Computed values

SnGeSe2 (Pmc2_1)
functional: DFT-PBEsol
remark: doubtful: it includes the strain energy of another functional's geometry
energy relative to the P21/c order: -0.182 meV/atom

PtNi7 (P-6m2), -2.4% biaxial strain in the (0001) plane
functional: DFT-HSE06
calculated band gap: 0.00 eV

M'-LuTaO4, -0.75% biaxial strain in the (010) plane
functional: DFT-r2SCAN
electron effective mass: 1.94 electron masses

C3H6O (P2_1/c)
functional: r2SCAN+D3(BJ)
shortest distance from O to its first shell of neighbours: 1.216 Å
longest distance from O to its first shell of neighbours: 1.216 Å